RPA@r²SCAN gives tetragonal Be4CsAs3 in P4/mmm a ΔE_f of -0.38 eV/atom.

DFT (PBEsol) gives hexagonal Ni5Pr in P6/mmm (+2.4% biaxial strain in the (0001) plane) (remark: doubtful) a magnetic moment of 0.05 μ_B/atom.